First-principles data

Compound  Case  Method  Remark  Result
interfacial As dangling bond backed by two Ga and one Al, with F added, in Al2O3 on As-terminated GaAs(001)  1.0 Å into the GaAs from interface 2, the lower As-terminated (001) face of GaAs against Al2O3  HISS  one site in one model; the site was built around H, so may be tight; a lower structure may be missing; the passivant doesn't stay bonded at the defect; includes a wider rearrangement of the stack; the defect moves or rebonds away from this site; not checked against measurements  detachment energy of fluorine as a free atom, with the charge state staying at -1 5.17 eV; F removal energy referenced to the free atom at EF = (Ec + Ev)/2 of GaAs (positive if bound) 4.27 eV
an N vacancy with added F near the interface of Si3N4 on the polar faces of GaN  3.4 Å into the amorphous Si3N4 from interface 1, the Ga face, (0001), of GaN against Si3N4  DFT (r2SCAN)  one site in one model; not checked against measurements  detachment energy of fluorine as a free atom, with the charge state staying at 0 5.59 eV; binding energy (BE) relative to gas-phase atomic F (EF − E_VBM = 0 in GaN, positive means bound) 6.45 eV; F removal energy referenced to the free atom at EF = (Ec + Ev)/2 of GaN (positive if bound) 5.27 eV; F binding energy relative to the gas-phase atom (positive when bound, electron chemical potential at the GaN CBM) 5.59 eV
V_O + F near the interface of a-Al2O3 on a-SiO2  0.5 Å into the amorphous SiO2 from interface 1  HISS  one site in one model; not checked against measurements  detachment energy of fluorine as a free atom, with the charge state staying at 0 3.81 eV
F-decorated V_O near the interface between the (001) face of monoclinic HfO2 and amorphous SiO2  2.5 Å into the monoclinic HfO2 from interface 1  HISS  one site in one model; not checked against measurements  detachment energy of fluorine as a free atom, with the charge state staying at +1 6.88 eV; binding energy (positive if bound) relative to a free F atom (Fermi level at the VBM of monoclinic HfO2) 2.69 eV; binding energy (positive if bound) relative to a free F atom (Fermi level at mid-gap of monoclinic HfO2) 5.95 eV; binding energy (positive if bound) relative to a free F atom (Fermi level at the CBM of monoclinic HfO2) 3.53 eV